crystal; case; theory; remark; ¹⁷O C_Q [MHz]
amorphous InGaZnO4; "O atom (bonded to 2 Ga and 1 Zn; 3.28 Å from the defect) at an O vacancy (charge 0; the missing O was bonded to 1 In and 2 Ga; nearest metals Ga at 1.6 Å, Ga at 1.8 Å, In at 2.3 Å, Zn at 2.9 Å and Zn at 3.0 Å)"; HSE06 on r2SCAN geometries; "such values missed their lab check; a learned potential made the glass"; 4.82